DFT results

| compound | symmetry | method | result |
|---|---|---|---|
| Σ3(112) Fe GB doped with two Zr atoms | - | PBE | γGB -0.447 J m⁻²; energy change on solute segregation -0.582 eV per solute; grain boundary expansion 2.27 angstrom |
| Rh2Ru2Te3I2 | No. 160 | r2SCAN+rVV10 | calculated band gap 0.00 eV |